Within LAK on r2SCAN geometries, a Zn atom (bonded to 4 O; to 5 O without the defect; 3.48 Å from the defect) at an O vacancy holding one H (charge +1; as H on metal; the missing O was bonded to 1 In, 1 Ga and 2 Zn; nearest metals Ga at 1.9 Å, Zn at 2.3 Å, Zn at 2.4 Å, In at 2.5 Å and Zn at 3.2 Å) in amorphous InGaZnO4 (remark: such values missed their lab check; a learned potential made the glass) is found to have a quadrupole coupling C_Q of ⁶⁷Zn of 12.9 MHz.
Within DFT (r2SCAN), a Zn atom (bonded to 4 O; 3.29 Å from the defect) at interstitial H (charge +1; as a hydroxyl; nearest metals Ga at 2.4 Å, Zn at 2.6 Å, Zn at 2.8 Å, Ga at 2.8 Å and In at 3.0 Å) in amorphous indium gallium zinc oxide with an atomic ratio of In:Ga:Zn = 1:1:2 (remark: such values missed their lab check; a learned potential made the glass) is found to have a quadrupole coupling C_Q of ⁶⁷Zn of 25.9 MHz and a field-gradient asymmetry η of 0.83.
A Zn atom (with a share of the trapped electrons; neighbours O at 1.89, 2.01 and 2.03 Å; nearest metal In at 2.64 Å; 3.81 Å from the defect) at interstitial H (charge -1; as a hydroxyl; nearest metals Ga at 2.4 Å, Ga at 2.5 Å, In at 2.6 Å, Zn at 3.0 Å and In at 3.1 Å) in amorphous In-Ga-Zn oxide (In:Ga:Zn = 5:1:3) was studied in DFT (r2SCAN) (remark: such values missed their lab check; a learned potential made the glass; it may ionize in a larger cell; metals trap two of the electrons, and in HSE06 such forms are almost never as stable as charge +1; includes a lasting rearrangement of the glass), where its quadrupole coupling C_Q of ⁶⁷Zn equals -22.8 MHz and its field-gradient asymmetry η equals 0.51.
Within DFT (r2SCAN), a Zn atom (bonded to 4 O at 1.96 to 1.98 Å) in amorphous In-Ga-Zn oxide (In:Ga:Zn = 2:1:3) (defect-free, quenched sample 1) (remark: such values missed their lab check; a learned potential made the glass) is found to have a quadrupole coupling C_Q of ⁶⁷Zn of 33.2 MHz and a field-gradient asymmetry η of 0.09.
Within LAK on r2SCAN geometries, a Zn atom (bonded to 4 O; 3.73 Å from the defect) at an O vacancy holding one H (charge -1; as H on metal; the missing O was bonded to 4 Zn; nearest metals Zn at 1.7 Å, Zn at 2.1 Å, Zn at 2.2 Å, Zn at 2.7 Å and Ga at 3.1 Å) in amorphous Ga-Zn oxide (Ga:Zn = 1:5) (remark: such values missed their lab check; a learned potential made the glass; it may ionize in a larger cell; metals trap two of the electrons, and in HSE06 such forms are almost never as stable as charge +1) is found to have a quadrupole coupling C_Q of ⁶⁷Zn of 32.8 MHz.
Within LAK on r2SCAN geometries, a Zn atom (bonded to 4 O; 3.08 Å from the defect) at interstitial H (charge +1; as a hydroxyl; nearest metals Ga at 2.4 Å, Zn at 2.5 Å, Zn at 2.6 Å, Ga at 2.8 Å and Zn at 3.1 Å) in a-GaZnO (Ga:Zn = 1:2) (remark: such values missed their lab check; a learned potential made the glass) is found to have a quadrupole coupling C_Q of ⁶⁷Zn of -18.5 MHz.
A Zn atom (bonded to 3 O; to 4 O without the defect; 3.39 Å from the defect) at an O vacancy holding one H (charge -1; as H on metal; the missing O was bonded to 1 In, 1 Ga and 2 Zn; nearest metals Zn at 1.9 Å, Ga at 1.9 Å, In at 2.2 Å, Zn at 2.3 Å and Zn at 3.4 Å) in amorphous In-Ga-Zn oxide (In:Ga:Zn = 5:1:6) was studied in LAK on r2SCAN geometries (remark: such values missed their lab check; a learned potential made the glass; it may ionize in a larger cell; metals trap two of the electrons, and in HSE06 such forms are almost never as stable as charge +1), where its quadrupole coupling C_Q of ⁶⁷Zn equals 11.3 MHz.
A Zn atom (bonded to 4 O at 1.87 to 2.05 Å) in amorphous In-Ga-Zn oxide (In:Ga:Zn = 3:1:2) (defect-free, quenched sample 5) was studied in r2SCAN with semicore states (remark: such values missed their lab check; a learned potential made the glass), where its quadrupole coupling C_Q of ⁶⁷Zn equals -28.3 MHz.